Formula	Case	Functional	Remark	Bader charge on the reacting Al atom in the transition state [e]	Bader charge on the reacting O atom in the transition state [e]	Bader charge on the reacting Hf atom in the transition state [e]	Bader charge on the reacting N atom in the transition state [e]
amorphous Al2O3 surface with 7.2 F atoms per nm²	reaction Hf(NEtMe)4 → Hf(NEtMe)3* + NEtMe* (Hf(NEtMe)4 = tetrakis(ethylmethylamido)hafnium), 2.22 nm² cell	r2SCAN+rVV10	one patch of a glass that a learned potential made; the slab has a lower form	2.55	-1.59	2.53	-1.46